[r²SCAN] Ce3EuErN5 (Cm) (remark: 4f moments left out): largest atomic moment = 6.43 μB, size of the spin polarisation at Fermi level = 78 %, lead of parallel spins over the best other order = 7 meV per magnetic atom
[r²SCAN] BaNiAlSi2 (R-3m): formation energy = -0.53 eV per atom
[PBEsol+DMFT at 600 K with a fixed double counting] NiPd2 intermetallic (#164), double counting: fixed, kelvin: 600: magnetic ions' share of the states at the poorer edge of the gap by DMFT, taken as 0 if there is no gap or a wide band sets it = 0.00 %
[PBEsol] Ti5Mn4 intermetallic (#139): shear modulus = 48 GPa, Young's modulus = 131 GPa